First-principles data

cubic antiperovskite Sr3SnO by r²SCAN -> highest phonon frequency at q = 0 for the cell used in the calculation 328.5 cm⁻¹
CdHg4S3Te2 [#8] by SG4 -> highest phonon frequency at q = 0 for the cell used in the calculation 274.7 cm⁻¹
CNb2 [#164] by PET-MAD-S 1.6 (machine-learned potential) -> highest phonon frequency at q = 0 for the cell used in the calculation 614.7 cm⁻¹
Lu3CuAg2O6 [#12] by HSE06 -> highest phonon frequency at q = 0 for the cell used in the calculation 638.5 cm⁻¹, energy of mixing ΔE_mix (reference states: LuCuO2 and LuAgO2, both in space group R-3m) 13.59 meV/atom
Y2AsN [P4/mmm] by LDA -> highest phonon frequency at q = 0 for the cell used in the calculation 304.4 cm⁻¹
SrMoO4 [P21/m] by PET-OMAD-S (machine-learned potential) -> highest phonon frequency at q = 0 for the cell used in the calculation 899.5 cm⁻¹
Ta4Cr3RuN4 [I4mm] by r²SCAN -> highest phonon frequency at q = 0 for the cell used in the calculation 615.1 cm⁻¹, energy of mixing ΔE_mix (reference states: TaCrN and TaRuN, both in space group P4/nmm) 9.034 meV/atom
Ga2In5P7 [#44] by HSE06 -> highest phonon frequency at q = 0 for the cell used in the calculation 365.9 cm⁻¹